DFT results

compound  symmetry  case  method  remark  result
MgCu2  Fd-3m  -  RPBE  −0.83 eV and −0.95 eV on other faces  RPBE-calculated adsorption energy E_ads for OH -1.22 eV
ZnAl  R-3m  (0001) surface  RPBE  relaxed again to a volume 9% larger than its try's  RPBE-calculated adsorption energy E_ads for OH 0.05 eV; RPBE-calculated adsorption energy E_ads for OOH 3.44 eV; E_ads(OH) − E_ads(OOH) (RPBE) -3.388 eV
La2AgZn5  Cmcm, No. 63  (132) face  RPBE  -  RPBE-calculated adsorption energy E_ads for OH -1.52 eV; E_ads(Cl) from RPBE -2.23 eV; ΔE_Cl* − ΔE_OH* from RPBE -0.712 eV
BaAgZn  P-6m2, No. 187  (10-11) face, slab: large  RPBE  relaxed again to a volume 8% larger than its try's  RPBE-calculated adsorption energy E_ads for OH -1.28 eV
Nb6RuPd  Pm-3  -  RPBE  −1.72 eV and −1.74 eV on other faces  RPBE-calculated adsorption energy E_ads for OH -1.49 eV
Tb4Bi3Te  I4/mmm  -  RPBE  -  RPBE-calculated adsorption energy E_ads for OH -1.07 eV
Ni3S8  R-3  (10-11) surface  RPBE  -  RPBE-calculated adsorption energy E_ads for OH 0.93 eV; RPBE-calculated adsorption energy E_ads for OOH 4.25 eV; E_ads(OH) − E_ads(OOH) (RPBE) -3.321 eV
LiMgIn  P63/mmc  -  RPBE  -  RPBE-calculated adsorption energy E_ads for OH -1.49 eV; ΔE_Cl* − ΔE_OH* from RPBE -0.297 eV
LiMn3O6  Cm, No. 8  (010) face  RPBE  relaxed again to a volume 10% larger than its try's  RPBE-calculated adsorption energy E_ads for OH 0.16 eV; RPBE-calculated adsorption energy E_ads for OOH 3.20 eV; E_ads(OH) − E_ads(OOH) (RPBE) -3.037 eV
CaCo2Si2  I4/mmm, No. 139  (001) face  RPBE  -  RPBE-calculated adsorption energy E_ads for OH -1.24 eV; E_ads(Cl) from RPBE -2.14 eV; ΔE_Cl* − ΔE_OH* from RPBE -0.901 eV
PuPb3  Pm-3m, No. 221  (111) face  RPBE  -  RPBE-calculated adsorption energy E_ads for OH -0.96 eV
Sr8Mn3N8  C2/m, No. 12  (010) face  RPBE  -  RPBE-calculated adsorption energy E_ads for OH -2.31 eV; RPBE-calculated adsorption energy E_ads for OOH 1.02 eV; E_ads(OH) − E_ads(OOH) (RPBE) -3.337 eV
LiPdCu  P4mm, No. 99  (110) face  RPBE  relaxed again to a volume 8% larger than its try's  RPBE-calculated adsorption energy E_ads for OH -0.68 eV
chalcopyrite copper indium selenide  -  (110) face  RPBE  -  RPBE-calculated adsorption energy E_ads for OH 0.60 eV; RPBE-calculated adsorption energy E_ads for OOH 3.98 eV; E_ads(OH) − E_ads(OOH) (RPBE) -3.383 eV
LaPt2Zn9  I4_1/amd, No. 141  (110) face  RPBE  -  RPBE-calculated adsorption energy E_ads for OH -1.15 eV; E_ads(Cl) from RPBE -1.78 eV; ΔE_Cl* − ΔE_OH* from RPBE -0.628 eV
YPt2Si2  P4/nmm, No. 129  (112) face  RPBE  -  RPBE-calculated adsorption energy E_ads for OH -0.93 eV; RPBE-calculated adsorption energy E_ads for OOH 2.38 eV; E_ads(OH) − E_ads(OOH) (RPBE) -3.309 eV
weberite-type La3TaO7  Cmcm, No. 63  (101) face, slab: large  RPBE  -  RPBE-calculated adsorption energy E_ads for OH 1.18 eV
CsCl-type YZn  -  (110) face  RPBE  -  RPBE-calculated adsorption energy E_ads for OH -2.12 eV; E_ads(Cl) from RPBE -2.55 eV; ΔE_Cl* − ΔE_OH* from RPBE -0.431 eV
Ni2Zn3Ge  Fd-3m, No. 227  (100) face  RPBE  -  RPBE-calculated adsorption energy E_ads for OH -0.28 eV; E_ads(Cl) from RPBE -1.00 eV; ΔE_Cl* − ΔE_OH* from RPBE -0.717 eV
Au2CdSn  P2_1/m, No. 11  (10-1) face, slab: large  RPBE  -  RPBE-calculated adsorption energy E_ads for OH 0.33 eV; RPBE-calculated adsorption energy E_ads for OOH 3.66 eV; E_ads(OH) − E_ads(OOH) (RPBE) -3.327 eV
NiIrO4  Cmmm, No. 65  (010) face  RPBE  -  RPBE-calculated adsorption energy E_ads for OH 1.54 eV
TiAuGa2  P4/mmm  (111) surface  RPBE  -  RPBE-calculated adsorption energy E_ads for OH -0.89 eV
LaZnSbO  P4/nmm, No. 129  (100) face  RPBE  -  RPBE-calculated adsorption energy E_ads for OH -0.85 eV
ZrB  R-3m  (0001) surface  RPBE  -  RPBE-calculated adsorption energy E_ads for OH -2.36 eV